BiSb3S3Te3 [#6], nanosheet, layer count 2 by mTASK -> calculated smallest direct gap 1.146 eV
hexagonal K3Bi [P63/mmc], Se substituting for Bi, 1 in 6 by LDA -> calculated gap between filled and empty levels 0.000 eV
Zn5SeTe4 [I-4m2], (100) surface, 8.5 Å film by PET-MAD-S 1.6 (machine-learned potential) -> surface energy 0.35 J/m2
Mg2SeTe [#160], neutral Te-site vacancy, 52-site supercell by HISS+SOC -> calculated widest gap near the Fermi level 2.320 eV, calculated gap between filled and empty levels 2.320 eV
strontium metatantalate (SrTa2O6) [#12], (0 1 0)-oriented surface, film 5.8 angstroms in thickness by r2SCAN+rVV10 -> surface energy 1.17 J/m2
Pd6CuAs [#12] by PBEsol -> density of states within about 0.4 eV of the Fermi level 0.736 states/eV per atom
PbAt2 [R-3m], sheet, 1 layer by LAK -> ionization energy 5.98 eV
Ru5Rh [#12] by HSE06 -> density of states within about 0.4 eV of the Fermi level 0.702 states/eV per atom
(10-10) Zr2Pd4ZnAl surface [#164], film 11.1 angstroms in thickness by r²SCAN -> mean distance to the nearest neighbour 2.582 Å, distance between the film's outermost nuclei 9.767 Å, shortest distance between two atoms 2.511 Å
Hf6PdCu [#12], Cd at the Cu position, 1/4 substitution by PBEsol -> substitution energy 0.40 eV
Sr2YS3 [#164] by SevenNet-0 (machine-learned potential) -> bulk modulus 54 GPa
SbS2 [#12], nanosheet, thickness 1 layer by r2SCAN+D3(BJ) -> electron affinity 3.85 eV
W2S3Se [#156], neutral Se-site vacancy, 24-site supercell by HSE06@PBE -> calculated widest gap near the Fermi level 0.987 eV, calculated gap between filled and empty levels 0.987 eV
antifluorite rubidium(I) oxide by DD-r2SCANH -> calculated widest gap near the Fermi level 4.005 eV, calculated gap between filled and empty levels 4.005 eV
GaAl3P2As2 [#156], neutral Al-site vacancy (next to 1 As and 3 P), 32-atom supercell, elemental reference states by r²SCAN -> formation energy 4.95 eV
HfTa3N6 [P21/m], neutral Ta vacancy (site 1 of 3), 40-atom cell by PBEsol -> density of states within about 0.4 eV of the Fermi level 0.175 states/eV per atom
strontium selenite (SrSeO3) [#62], (1 0 0)-oriented surface, film 12.5 angstroms in thickness by TM (remark: doubtful: it includes the strain energy of another functional's geometry) -> surface energy 0.40 J/m2
InGaAlSb3 [#156], neutral In-site vacancy (site 2 of 2), 36-atom supercell, elemental reference states by LDA (remark: doubtful: it includes the strain energy of another functional's geometry) -> formation energy 2.25 eV
KAg3Te2 [C2/m], (110) surface, 8.6 Å film by PBEsol -> ionization energy 3.97 eV
C14 Laves phase TaCo2, Mn at the Ta position, 1/12 substitution by r²SCAN -> density of states within about 0.4 eV of the Fermi level 1.157 states/eV per atom, spin polarisation near the Fermi level -17.99 %, net spin moment of the cell 41.21 μB, largest spin moment on one atom 3.664 μB
Sb4S3Te3 [#10], nanosheet, layer count 2 by r2SCAN+D3(BJ) (remark: doubtful: the cells may differ in a second way, such as a distortion that only some of them made, so their differences needn't come from the stated change) -> electron affinity 4.79 eV
(0 0 1) Hf2Ir surface [#139], film 5.2 angstroms in thickness by r²SCAN -> density of states within about 0.2 eV of the Fermi level 0.779 states/eV per atom
RhPtNi2Ge2 [P4mm] by r²SCAN -> lattice constant a 3.583 Å, lattice constant c 6.194 Å
InGa4P4As [Cm] by PBEsol -> mean electron effective mass 0.08 m_e